Computed values

* Co3Cu4 (R-3m), +3% biaxial strain in the (0001) plane, other dimensions held: MEAM (force field) energy relative to the unstrained structure 24.84 meV per atom, mean in-plane normal stress in the tension-positive convention 10.46 GPa
* Fe5Ni3 (C222), +2% biaxial strain in the (001) plane, other dimensions held: SevenNet-0 (machine-learned potential) energy relative to the unstrained structure 8.476 meV per atom, mean in-plane normal stress in the tension-positive convention 5.831 GPa
* Al3 La2 O9 Y1 (Cmmm), +3.6% (001) biaxial strain, out-of-plane dimension fixed: SevenNet-0 (machine-learned potential) energy relative to the unstrained structure 36.01 meV per atom, mean in-plane normal stress in the tension-positive convention 13.72 GPa
* CsAu3O2 (P-3m1), -0.75% biaxial strain in the (10-10) plane: PET-MAD-S 1.6 (machine-learned potential) (remark: doubtful: it relaxed to a cell whose proportions differ from the given one's by over 8%) energy relative to the unstrained structure -0.213 meV per atom, mean in-plane normal stress in the tension-positive convention 0.028 GPa
* ZrTiO4 (I-4m2), -0.5% uniaxial strain along [110]: rigid-ion Morse (force field) energy relative to the unstrained structure 0.197 meV per atom, σ_uniaxial (tensile > 0) -0.971 GPa
* boron nitride (P-6m2), under uniaxial strain of +1% in the [11-20] direction, other dimensions fixed: GFN1-xTB (tight binding) energy relative to the unstrained structure 2.373 meV per atom, σ_uniaxial (tensile > 0) 8.134 GPa
* Al5 Cu1 Mo1 W1 (P4/mmm), (001) in-plane biaxial strain of -1.6%: DFT-LDA energy relative to the unstrained structure 9.516 meV per atom, mean in-plane normal stress in the tension-positive convention -7.005 GPa
* C2 N2 Nb1 W3 (Pmm2), (001) in-plane biaxial strain of +2%: r2SCAN meta-GGA (remark: doubtful) energy relative to the unstrained structure 21.67 meV per atom
* rock-salt sodium hydride, (001) in-plane biaxial strain of +1%: DFT-LDA energy relative to the unstrained structure 0.442 meV per atom, mean in-plane normal stress in the tension-positive convention 0.594 GPa
* Ge1 O4 Sn1 (Pmn2₁), under uniaxial strain of +2% in the [100] direction, other dimensions fixed: rigid-ion Morse (force field) energy relative to the unstrained structure 5.603 meV per atom, σ_uniaxial (tensile > 0) 8.236 GPa
* Nb1 O8 Sc2 Ta1 (P2), under uniaxial strain of -2.25% in the [001] direction, other dimensions fixed: r2SCAN meta-GGA (remark: doubtful) energy relative to the unstrained structure 6.317 meV per atom
* Bi2 Cr1 S2 Te2, sheet, in-plane ε_xx = ε_yy = +1.5%: SevenNet-l3i5 (machine-learned potential) energy relative to the unstrained structure 2.464 meV per atom, average in-plane stress (tensile positive) 1.245 N/m
* Co1 Ni2 Si6 (P-3m1), -1.2% axial strain in the [0001] direction: SevenNet-0 (machine-learned potential) energy relative to the unstrained structure 0.610 meV per atom, σ_uniaxial (tensile > 0) -1.120 GPa
* thallium bismuth selenide (R-3m), (0001) in-plane biaxial strain of +2%: r2SCAN+rVV10 energy relative to the unstrained structure 4.745 meV per atom, mean in-plane normal stress in the tension-positive convention 1.271 GPa
* 18H-silicon carbide, (11-20) in-plane biaxial strain of -1%: DFT (PBEsol) energy relative to the unstrained structure 3.626 meV per atom, mean in-plane normal stress in the tension-positive convention -5.606 GPa
* copper(I) sulfide (P4₃2₁2), under uniaxial strain of +1% in the [110] direction, other dimensions fixed: r2SCAN meta-GGA energy relative to the unstrained structure 0.657 meV per atom, σ_uniaxial (tensile > 0) 1.436 GPa
* A15 Ta3Si (Pm-3n), +3% uniaxial strain along [110], other dimensions held: PET-OMat-S (machine-learned potential) energy relative to the unstrained structure 13.63 meV per atom, σ_uniaxial (tensile > 0) 8.443 GPa
* 2H-tin disulfide, (0001) in-plane biaxial strain of +0.8%: BLYP+D3(BJ) (remark: doubtful: it relaxed to a cell whose proportions differ from the given one's by over 8%) energy relative to the unstrained structure 1.140 meV per atom, mean in-plane normal stress in the tension-positive convention 0.994 GPa
* Pb3 Se4 Sn1 (P4/mmm), under uniaxial strain of +2.4% in the [110] direction, other dimensions fixed: PET-OMat-S (machine-learned potential) energy relative to the unstrained structure 5.083 meV per atom, σ_uniaxial (tensile > 0) 2.198 GPa
* Ni3 Sn4 (C2/m), -0.5% axial strain in the [001] direction: MACE-MPA-0 (machine-learned potential) energy relative to the unstrained structure 0.155 meV per atom, σ_uniaxial (tensile > 0) -0.549 GPa
* Pt3Pd5Ge8 (Pm), +0.5% biaxial strain in the (100) plane: MACE-MPA-0 (machine-learned potential) energy relative to the unstrained structure 0.384 meV per atom, mean in-plane normal stress in the tension-positive convention 0.740 GPa
* Fe2S3 (R-3c), -3% uniaxial strain along [0001]: DFT (PBE) energy relative to the unstrained structure 5.544 meV per atom, σ_uniaxial (tensile > 0) -4.594 GPa
* Ba2 Co1 Mo1 O6 (Fm-3m), (001) in-plane biaxial strain of -2%: SevenNet-l3i5 (machine-learned potential) energy relative to the unstrained structure 0.582 meV per atom, mean in-plane normal stress in the tension-positive convention -1.589 GPa
* As3 In4 P1 (P-43m), (001) in-plane biaxial strain of +1.6%: DFT (PBE) energy relative to the unstrained structure 2.883 meV per atom, mean in-plane normal stress in the tension-positive convention 1.045 GPa